Simulation summary

crystal	space group	system	method	remark	result
single interstitial La atom in a-AlN	-	net charge +1, mean of the cells	DFT-r2SCAN	a learned potential made the glass	La Bader charge, transition-state configuration of migration 1.81 e; total magnetic moment at the transition state of migration 0 Bohr magnetons; d_NN(La) at the migration transition state 2.23 Å; glass strain energy at the top of the migration barrier 9.85 eV
Al	Fm-3m, no. 225	brittle cleavage along a (111) sheet of La solutes occupying Al lattice sites, La in the uncleaved crystal, La areal density 3.63 nm⁻², i.e. 1 per 4 primitive 2D cells, uncharged cell, interlayer spacing 2.30 Å at the cut	DFT-r2SCAN	the guests by themselves already part the crystal	Bader charge on La 1.00 e; minimum La-Al distance 3.092 Å; elongation along the sheet normal 1.62 Å
hexagonal La2O3	P-3m1, no. 164	vacancy on the O sublattice (VO), 0 charge state, on the 6-fold coordinated O site (O–La = 2.73 Å)	DFT-r2SCAN	leaves out electrons in basins with no nucleus	⟨q_Bader⟩ over 6 La atoms at 2.8 Å from the defect centre 1.94 e; ⟨q_Bader⟩ over 6 O atoms at 3.1 Å from the defect centre -1.38 e; net Bader charge of one oxygen atom located 3.9 Å from the centre of the defect -1.44 e; ⟨q_Bader⟩ over 3 O atoms at 4.0 Å from the defect centre -1.44 e; ⟨q_Bader⟩ over 2 O atoms at 5.1 Å from the defect centre -1.36 e
single interstitial La atom in a-TiN	-	initial guess: largest voids, structure relaxed, mean across sites	DFT-r2SCAN	a learned potential made the glass	Bader charge of La at the saddle point of the lowest-barrier hop 1.50 e; Bader volume of La at the saddle point of the lowest-barrier hop 19.0 Å3; magnetic moment of La at the easiest hop's saddle 0.0 Bohr magnetons; first-neighbor distance of La at the saddle of the hop with the lowest activation energy 2.27 Å
single interstitial La atom in a-Si3N4	-	net charge +1, mean of the cells	DFT-r2SCAN	a learned potential made the glass; an electronic state is unsure	La Bader charge, transition-state configuration of migration 1.95 e; total magnetic moment at the transition state of migration 0 Bohr magnetons; d_NN(La) at the migration transition state 2.25 Å; glass strain energy at the top of the migration barrier 9.38 eV
single interstitial La atom in a-SiO2	-	charge state q = 0, lowest-energy site per supercell, averaged over supercells	DFT-r2SCAN	a learned potential made the glass	Bader charge of La 2.12 e; total magnetisation 1 Bohr magnetons
Rh	Fm-3m, no. 225	La diffusing by the vacancy mechanism, replacing rhodium, with a rhodium-site vacancy as its partner	DFT-r2SCAN	-	Bader charge on La at the saddle point 1.24 e; La magnetic moment at the saddle point 0.0 Bohr magnetons; V_rel (saddle point) 10.6 Å3; nearest lanthanum-rhodium distance at the transition state 2.64 Å
single interstitial La atom in a-W2N	-	initial guess: largest voids, structure relaxed, mean across sites	DFT-r2SCAN	a learned potential made the glass	Bader charge of La at rest 1.68 e; V_Bader(La) at the energy minimum 18.4 Å3; local magnetic moment of La in the relaxed position 0.0 Bohr magnetons; nearest-neighbor distance of La in the relaxed structure 2.42 Å
single interstitial La atom in a-LaAlO3	-	charge state q = +2, lowest-energy site per supercell, averaged over supercells	DFT-r2SCAN	a learned potential made the glass; charge or spin leaves the guest in some cells	Bader charge of La 2.07 e; total magnetisation 1 Bohr magnetons
Ir	Fm-3m, no. 225	substitutional La impurity (LaIr)	DFT-r2SCAN	-	Bader charge on La 1.27 e; local magnetic moment on La 0.0 Bohr magnetons; defect relaxation volume 12.6 Å3; minimum La-Ir distance 2.81 Å
Cu	Fm-3m, no. 225	La substituting for Cu at the (111) coherent twin boundary	DFT-r2SCAN	-	Q_Bader(La), site nearest the fault plane 1.11 e; d_min(La–X) at the site nearest the fault plane, X = any neighboring atom 2.688 Å; QTAIM charge of La at a site remote from the fault 1.10 e; La nearest-neighbour distance far from the fault plane 2.686 Å; relaxation volume far from the fault 22.4 Å3
La_i in a-SiCN:H ([H] = 39 at.%)	-	charge state q = +1, lowest-energy site per supercell, averaged over supercells	DFT-r2SCAN	the glass is a bond-switching model	Bader charge of La 1.99 e; total magnetisation 0 Bohr magnetons
extra La atom in amorphous fluorosilicate glass (SiOF) with 7% F	-	charge state q = 0, lowest-energy site per supercell, averaged over supercells	DFT-r2SCAN	the glass is a bond-switching model	Bader charge of La 1.97 e; total magnetisation 1 Bohr magnetons
Al3Sc	Pm-3m	La on Al's site	DFT-r2SCAN	-	Bader charge on La 0.34 e; local magnetic moment on La 0.0 Bohr magnetons; defect relaxation volume 25.9 Å3; minimum La-Al distance 2.94 Å; minimum La-Sc distance 3.03 Å
single interstitial La atom in a-Si2N2O	-	charge state q = +2, lowest-energy site per supercell, averaged over supercells	DFT-r2SCAN	a learned potential made the glass; charge or spin leaves the guest in some cells; the guest binds to a flaw of the glass in some cells	Bader charge of La 2.10 e; total magnetisation 1 Bohr magnetons
La on Ta's site in amorphous Ta50Si20N30	-	mean over sites	DFT-r2SCAN	a learned potential made the glass	Bader charge of La 1.26 e; QTAIM atomic volume of La 18.7 Å3; magnetic moment of La 0.0 Bohr magnetons; nearest-neighbour distance from La 2.41 Å
excess La atom dissolved in OSG (SiCOH) with 1 methyl : 3 Si	-	net charge +1, mean of the cells	DFT-r2SCAN	the glass is a bond-switching model	La Bader charge, transition-state configuration of migration 1.77 e; total magnetic moment at the transition state of migration 0 Bohr magnetons; d_NN(La) at the migration transition state 2.12 Å; glass strain energy at the top of the migration barrier 7.23 eV
an extra La atom in organosilicate glass (SiCOH) with CH2 as a quarter of its bridges	-	charge 0, mean over cells' lowest sites	DFT-r2SCAN	the glass is a bond-switching model	Bader charge of La 1.60 e; total magnetisation 1 Bohr magnetons
single interstitial La atom in a-TaN	-	initial guess: largest voids, structure relaxed, mean across sites	DFT-r2SCAN	a learned potential made the glass	Bader charge of La at rest 1.54 e; V_Bader(La) at the energy minimum 17.8 Å3; local magnetic moment of La in the relaxed position 0.0 Bohr magnetons; nearest-neighbor distance of La in the relaxed structure 2.39 Å
La on W's site in amorphous WN	-	mean over sites	DFT-r2SCAN	a learned potential made the glass	Bader charge of La 1.64 e; QTAIM atomic volume of La 16.8 Å3; magnetic moment of La 0.0 Bohr magnetons; nearest-neighbour distance from La 2.32 Å
an extra La atom in phosphosilicate glass with one P to eight Si	-	charge 0, mean over cells' lowest sites	DFT-r2SCAN	the glass is a bond-switching model	Bader charge of La 2.22 e; total magnetisation 1 Bohr magnetons
interstitial La atom in a-SiO2 with an OH:Si ratio of 1:6	-	charge state q = 0, lowest-energy site per supercell, averaged over supercells	DFT-r2SCAN	the glass is a bond-switching model	Bader charge of La 1.94 e; total magnetisation 1 Bohr magnetons
an extra La atom in amorphous TiO2	-	charge +3, mean over cells	DFT-r2SCAN	a learned potential made the glass	La Bader charge, transition-state configuration of migration 2.17 e; total magnetic moment at the transition state of migration 0 Bohr magnetons; d_NN(La) at the migration transition state 2.19 Å; glass strain energy at the top of the migration barrier 5.79 eV